DFT results

According to HSE06+D3, YAlCl6 in C2 (+1% (001) biaxial strain) has an electron effective mass of 1.20 electron masses.
According to rVV10, Pb3CdSSe3 in Imm2 (remark: doubtful) has an electron effective mass of 0.22 electron masses.
According to r²SCAN, Ca2MnS3 in C2/m has an electron effective mass of 0.53 electron masses.
At the HSE level, HgBe7S5Se3 in P3m1 shows an electron effective mass of 0.90 electron masses.
According to r2SCAN+D4, C6H10Se6 in C2 (at 6 GPa) has an electron effective mass of 1.13 electron masses.
At the rev-vdW-DF2 level, gamma-SeO2 shows an electron effective mass of 0.89 electron masses.
At the r²SCAN level, K2CdSi in Cmcm (remark: doubtful: the gap is so narrow that the bands may be inverted) shows an electron effective mass of 0.60 electron masses.
According to TASK, B2PN in I-42d (remark: doubtful) has an electron effective mass of 0.35 electron masses.
At the HSE level, CsGeBiI6 in P312 shows an electron effective mass of 0.61 electron masses.
At the LDA level, BiAlB2O6 in C2 (sheared by +3.38% between the [100] and [010] axes) shows an electron effective mass of 0.84 electron masses.
According to GGA-PBEsol, chalcopyrite MgSiP2 has an electron effective mass of 0.34 electron masses.
According to MS-B86bl, C23H12F3NO6Se4 in P-1 (with the lattice vectors of C23H12F3NO6S4) (remark: doubtful) has an electron effective mass of 6.12 electron masses.
At the LDA level, C10H12O8 in P-1 (at 4 GPa) (remark: doubtful) shows an electron effective mass of 3.84 electron masses.
At the r²SCAN level, CsRbBi2O5 in P1 (remark: doubtful) shows an electron effective mass of 1.46 electron masses.
At the TPSS level, Ca2ScBiO6 in R-3 (remark: doubtful) shows an electron effective mass of 0.55 electron masses.
At the HSE06+D3(BJ) level, C11H15CuCl2N2O2 in P1 (at 2 GPa) (remark: doubtful) shows an electron effective mass of 4.21 electron masses.
At the r²SCAN level, Mg3Hg2SeTe4 in R3m (+1% (0001) biaxial strain) shows an electron effective mass of 0.08 electron masses.
According to r²SCAN, NaLi2LaP2 in P-3m1 has an electron effective mass of 0.49 electron masses.
According to GGA-PBEsol, Li2HSbS4 in P1 (remark: doubtful) has an electron effective mass of 0.50 electron masses.
At the r²SCAN level, CsCdZn3As3 in Pmm2 (remark: doubtful: the gap is so narrow that the bands may be inverted) shows an electron effective mass of 0.22 electron masses.
According to r2SCAN+rVV10, ordered WSe0.75Te1.25 in Cm has an electron effective mass of 0.50 electron masses.
At the GGA-PBEsol level, Au2SiSe2S in Cmc2_1 shows an electron effective mass of 0.43 electron masses.
According to r²SCAN, CaGeTe2 in P4/mmm has an electron effective mass of 0.09 electron masses.
At the LDA level, C11H7N in P2_1 shows an electron effective mass of 3.01 electron masses.